Q: What does r²SCAN with independent particles and HSE06's gap, where absorption reaches 1 per μm give for Sr2H2ICl (space group P4mm) (gap: HSE06, wavelength: 1064, thickness: 500) (remark: by direct transitions alone, 0.67 eV above the indirect gap)?
A: The photon energy at which absorption reaches 1 per μm is 5.40 eV.

Q: What does an independent-particle absorption spectrum (r²SCAN, shifted to HSE06's gap) give for CdGaAsS (space group R3m, No. 160)?
A: The photon energy at which absorption reaches 1 per μm is 1.45 eV, the electronic permittivity by independent particles is 7.90, the spread of the onset of absorption between polarisations is 0.43 eV and the theoretical height of the onset of absorption above the band gap is 0.05 eV.

Task: estimate the r²SCAN with independent particles and r²SCAN's gap, where absorption reaches 1 per μm result for BaCdSbH (space group P3m1, No. 156) (remark: by direct transitions alone, 0.08 eV above the indirect gap).
Answer: photon energy at which absorption reaches 1 per μm 1.47 eV

Q: What does r²SCAN+rVV10 with independent particles and HSE06's gap, where absorption reaches 1 per μm give for CuI7 (space group P1) (gap: HSE06, wavelength: 589, thickness: 500) (remark: by direct transitions alone, 0.37 eV above the indirect gap)?
A: The photon energy at which absorption reaches 1 per μm is 1.61 eV.

Q: What does r²SCAN with independent particles and r²SCAN's gap, where absorption reaches 1 per μm give for BaInAsO (space group Cmc2₁, No. 36) (gap: own, wavelength: 589, thickness: 500) (remark: by direct transitions alone, 0.66 eV above the indirect gap)?
A: The photon energy at which absorption reaches 1 per μm is 1.62 eV.

Task: estimate the r²SCAN+D4 with independent particles and r²SCAN+D4's gap, where absorption reaches 1 per μm result for 1T-Lu₂CCl₂ (space group P3̄m1, No. 164) (remark: by direct transitions alone, 0.16 eV above the indirect gap).
Answer: photon energy at which absorption reaches 1 per μm 1.32 eV

Task: estimate the r²SCAN with independent particles and HSE06's gap, where absorption reaches 1 per μm result for CsLiO₂ (space group Cmcm, No. 63) (remark: by direct transitions alone, 0.22 eV above the indirect gap).
Answer: photon energy at which absorption reaches 1 per μm 4.12 eV

Task: estimate the r²SCAN with independent particles and HSE06's gap, where absorption reaches 1 per μm result for Rb₂Na₂ZnP₂ (space group R3̄m, No. 166) (gap: HSE06, wavelength: 589, thickness: 500).
Answer: photon energy at which absorption reaches 1 per μm 2.17 eV

Task: estimate the r²SCAN with independent particles and HSE06's gap, where absorption reaches 1 per μm result for 3R-CuGaO₂ (gap: HSE06, wavelength: 589, thickness: 500) (remark: by direct transitions alone, 2.00 eV above the indirect gap).
Answer: photon energy at which absorption reaches 1 per μm 4.45 eV

Q: What does r²SCAN with independent particles and r²SCAN's gap, where absorption reaches 1 per μm give for wurtzite GaP?
A: The photon energy at which absorption reaches 1 per μm is 2.50 eV.

Task: estimate the r²SCAN+rVV10 with independent particles and r²SCAN+rVV10's gap, where absorption reaches 1 per μm result for Na₄BaSb₂ (space group R3̄m, No. 166).
Answer: photon energy at which absorption reaches 1 per μm 1.44 eV

Task: estimate the r²SCAN+rVV10 with independent particles and HSE06's gap, where absorption reaches 1 per μm result for LiScCl₄ (space group P2/m, No. 10).
Answer: photon energy at which absorption reaches 1 per μm 4.64 eV